Calculated properties

1. K4 O8 Pb3 (R-3m): r2SCAN net magnetic moment 0.00 μB/atom
2. In8 Li2 Pt1 (P4/mmm): r2SCAN density 7.50 g/cm³, energy above competing phases 16 meV/atom, cohesive energy 2.85 eV/atom, states at Fermi level 0.30 per eV per atom
3. Fe1 Ge3 (Cmce): r2SCAN shear modulus 66 GPa, Young's modulus 154 GPa
4. Se3 Ti1 (P2_1/m): r2SCAN+rVV10 density 5.44 g/cm³, energy above competing phases 11 meV/atom, cohesive energy 4.22 eV/atom
5. Ga3 Mn2 (P-3m1), double counting: fixed, bands: r2scan, kelvin: 600: r2SCAN+DMFT at 600 K with a fixed double counting, paramagnetic paramagnet's gap by DMFT 0.0 eV, paramagnet's largest lasting local moment along one axis by DMFT 2.70 μB, largest instantaneous local moment along one axis by DMFT 3.10 μB
6. Mg1 O3 Se1 (Pnma): r2SCAN formation energy -1.75 eV/atom; vs experiment: Mg1 O3 Se1 (amorphous): formation enthalpy = -892.22 kJ/mol (298 K)
7. Ba1 Ca1 O9 P2 V1 (P2_1/c): the RPA on the spins' coupling (on r2SCAN+U's orbitals) (remark: too small to rank the orders) lead of parallel spins by the RPA 0.0 meV per magnetic atom
8. O'3-NaNiO2: DFT (HSE06) band gap of the HSE06 run from which G0W0 starts 2.26 eV
9. H8 La1 Mg3 (Pm-3m), (221) surface plane: r2SCAN work function 2.78 eV
10. L21 ScPd2Al, no spin: r2SCAN formation energy -0.96 eV/atom
11. Fe6AlGe (P4/mmm): r2SCAN formation energy -0.10 eV/atom
12. wurtzite GaAs: HSE06 theoretical least direct gap 1.35 eV; vs experiment: GaAs (F-43m): band gap = 1.43 eV (bulk)